First-principles data

Compound & Space group & Functional & Heat of formation [eV atom⁻¹] \\
\hline
In4Ga2AsP3Sb2 & P1 & r²SCAN+D3(BJ) & -0.30 \\